- Cl substituting for Si at the (114)[1-10] symmetric tilt grain boundary in C11b WSi2, substituting for Si 1.9 Å from the boundary plane, one solute atom per 0.82 nm²: r2SCAN meta-GGA (remark: not checked against measurements) segregation energy from a substitutional site in bulk WSi2 (negative if bound) -1.13 eV
- As_Si substitutional defect at the coincidence-site interface of tetragonal-phase WSi₂(110) and Ti-terminated TiN(111), 0.71 nm² of interface per solute atom, surface cell ratio 4:9, relative rotation 0.2°, residual TiN strain 1.2% / 0.4%: r2SCAN meta-GGA (remark: not checked against measurements; an idealized interface, with no sites tried inside the TiN) segregation energy from a substitutional site in bulk WSi2 (negative if bound) (most stable site) -0.65 eV
- As substituting for Si at the tetragonal WSi₂(110)/Ta-terminated WC-type TaN(0001) coincidence interface, on the highest-compression Si site, 1 solute per 0.71 nm², 4:9 surface-cell ratio, 0.2° in-plane rotation, TaN under 3.1% and 2.3% strain: r2SCAN meta-GGA (remark: not checked against measurements; an idealized interface, with no sites tried inside the TaN) segregation energy from a substitutional site in bulk WSi2 (negative if bound) -0.04 eV